Computed values

## Na_i at the SiO$_2$/Si$_{0.75}$Ge$_{0.25}$(001) heterointerface, 0.83×10¹⁴/cm²
r2SCAN meta-GGA results
remark: includes band bending; an idealized interface; this method failed its lab check
potential step from the dopant (rise of SiO2's bands against Si0.75Ge0.25's): -1.41 eV

## arsenic impurity on the Si site at a graded Si(110)/SiO$_2$ interface, 0.8×10¹⁴/cm²
r2SCAN meta-GGA results
remark: another sort of site lies lower; a nearly equal site gives another shift; includes band bending; an idealized interface; this method failed its lab check
potential step from the dopant (rise of SiO2's bands against Si's): -0.42 eV

## boron impurity on the Si site at a graded Si(001)/SiO$_2$ interface, 1.69×10¹⁴/cm²
HSE06 hybrid DFT results
remark: a nearly equal site gives another shift; includes band bending; an idealized interface; this method failed its lab check
potential step from the dopant (rise of SiO2's bands against Si's): 0.61 eV

## F_i at the SiO$_2$/Si$_{0.5}$Ge$_{0.5}$(001) heterointerface, 1.62×10¹⁴/cm²
r2SCAN meta-GGA results
remark: another sort of site lies lower; includes band bending; a lone dopant may differ; an idealized interface; this method failed its lab check
potential step from the dopant (rise of SiO2's bands against Si0.5Ge0.5's): 0.33 eV

## interstitial F at the SiO$_2$/Si(001) interface, abrupt model, 1.69×10¹⁴/cm²
r2SCAN meta-GGA results
remark: another sort of site lies lower; includes band bending; an idealized interface; this method failed its lab check
potential step from the dopant (rise of SiO2's bands against Si's): 0.36 eV

## graded SiO$_2$/Si(001) interface containing interstitial lithium, 1.69×10¹⁴/cm²
HSE06 hybrid DFT results
remark: includes band bending; a lone dopant may differ; an idealized interface; this method failed its lab check
potential step from the dopant (rise of SiO2's bands against Si's): -2.08 eV

## interstitial Cl at the SiO$_2$/Si(001) interface, abrupt model, 1.69×10¹⁴/cm²
HSE06 hybrid DFT results
remark: another sort of site lies lower; a nearly equal site gives another shift; includes band bending; this method puts another site lower; an idealized interface; this method failed its lab check
potential step from the dopant (rise of SiO2's bands against Si's): 0.67 eV

## Si(001)/SiO$_2$ interface with a dimer and interstitial Na, 1.69×10¹⁴/cm²
r2SCAN meta-GGA results
remark: includes band bending; an idealized interface; this method failed its lab check
potential step from the dopant (rise of SiO2's bands against Si's): -1.49 eV

## graded SiO$_2$/Si(110) interface containing interstitial copper, 0.8×10¹⁴/cm²
r2SCAN meta-GGA results
remark: another sort of site lies lower; a nearly equal site gives another shift; includes band bending; an idealized interface; this method failed its lab check
potential step from the dopant (rise of SiO2's bands against Si's): -0.21 eV

## Sb replacing Ge or Si at the interface of SiO$_2$ grown on Si$_{0.5}$Ge$_{0.5}$(001), 1.62×10¹⁴/cm²
HSE06 hybrid DFT results
remark: a nearly equal site gives another shift; includes band bending; an idealized interface; this method failed its lab check
potential step from the dopant (rise of SiO2's bands against Si0.5Ge0.5's): -0.50 eV

## P replacing Ge or Si at the interface of SiO$_2$ grown on Si$_{0.5}$Ge$_{0.5}$(001), 1.62×10¹⁴/cm²
r2SCAN meta-GGA results
remark: includes band bending; an idealized interface; this method failed its lab check
potential step from the dopant (rise of SiO2's bands against Si0.5Ge0.5's): -0.49 eV